According to r2SCAN with HSE06 band edges, H(i) in Nb2O9Sr4 (space group P63/m, no. 176) (in the growth limit that most favours this defect) has a defect formation energy E^f for a mid-gap Fermi level of 0.48 eV.
At the r2SCAN+rVV10 with HSE06 band edges level, V(S) in AsInS3 (space group Cmc21, no. 36) (4a site (0, 0.08, 0.34), most favorable growth conditions for the defect) (remark: further charges may be stable) shows a defect formation energy E^f for a mid-gap Fermi level of 1.19 eV.
According to r2SCAN with HSE06 band edges, Ir vacancy in ternary skutterudite Ge3Ir2S3 (space group R-3) (site 18f at 0.0 0.5 0.75, in the growth that favours it most) (remark: further charges may be stable) has a defect formation energy E^f for a mid-gap Fermi level of 2.08 eV.
According to r2SCAN with HSE06 band edges, Mg(Y) in IrO6Y3 (space group R-3, no. 148) (in the growth limit that most favours this defect) (remark: further charges may be stable) has a defect formation energy E^f for a mid-gap Fermi level of -0.51 eV.
According to r2SCAN with HSE06 band edges, Li(Sb) in Li3O4Sb (space group P2/c, no. 13) (in the growth limit that most favours this defect) has a defect formation energy E^f for a mid-gap Fermi level of 3.54 eV.
According to r2SCAN with HSE06 band edges, V(O) in B5IO9Ra2 (space group Pnn2, no. 34) (Wyckoff position 4c at (0.23, 0.3, 0.05), growth conditions giving the defect its lowest formation energy) (remark: further charges may be stable) has a defect formation energy E^f for a mid-gap Fermi level of 1.52 eV.
According to r2SCAN+rVV10 with HSE06 band edges, V(H) in C16H12N2O8 (space group P-1, no. 2) (Wyckoff position 2i (0.24, 0.62, 0.99), chemical potentials set by the decomposition products) has a defect formation energy E^f for a mid-gap Fermi level of 0.98 eV.
At the r2SCAN with HSE06 band edges level, Li(Ca) in CaO10S6Sb10 (space group C2/c, no. 15) (in the growth limit that most favours this defect) (remark: further charges may be stable; The perfect crystal gains by a distortion that a defect or a carrier set off in another calculation, so it is probably unstable at 0 K, and these numbers are for the undistorted form) shows a defect formation energy E^f for a mid-gap Fermi level of 0.58 eV.
According to r2SCAN with HSE06 band edges, Ag(Cu) in AgCu2S4Sb (space group I-42m, no. 121) (in the growth limit that most favours this defect) has a defect formation energy E^f for a mid-gap Fermi level of 0.05 eV.
At the r2SCAN with HSE06 band edges level, Sr(Cs) in CsOH·2H2O (space group Pca21, no. 29) (4a site (0.15, 0.4, 0.39), most favorable growth conditions for the defect) shows a defect formation energy E^f for a mid-gap Fermi level of 1.04 eV.
According to r2SCAN with HSE06 band edges, F(O) in O3Sr2Zn (space group Pnma, no. 62) (Wyckoff position 4c at (0.17, 0.25, 0.77), growth conditions giving the defect its lowest formation energy) (remark: further charges may be stable) has a defect formation energy E^f for a mid-gap Fermi level of -0.08 eV.
According to r2SCAN with HSE06 band edges, V(H) in BrHK2O (space group P21/m, no. 11) (in the growth limit that most favours this defect) (remark: further charges may be stable) has a defect formation energy E^f for a mid-gap Fermi level of 0.75 eV.
At the r2SCAN with HSE06 band edges level, Cl(O) in HfMg2O4 (space group C2/m, no. 12) (4i site, fractional coordinates 0.45, 0, 0.21, growth regime where this defect forms most readily) (remark: further charges may be stable) shows a defect formation energy E^f for a mid-gap Fermi level of -0.43 eV.
According to r2SCAN with HSE06 band edges, P(Si) in Li2MgSi (space group P-43m, no. 215) (in the growth limit that most favours this defect) has a defect formation energy E^f for a mid-gap Fermi level of 0.69 eV.
According to r2SCAN+rVV10 with HSE06 band edges, La on Ba's site in BaMg5Bi4 (space group P-3m1) (in the growth that favours it most) has a defect formation energy E^f for a mid-gap Fermi level of -0.28 eV.
At the r2SCAN+rVV10 with HSE06 band edges level, Al(Cu) in AlBr4Cu (space group P-42c, no. 112) (equilibrated with the crystal's decomposition phases) (remark: further charges may be stable) shows a defect formation energy E^f for a mid-gap Fermi level of 3.82 eV.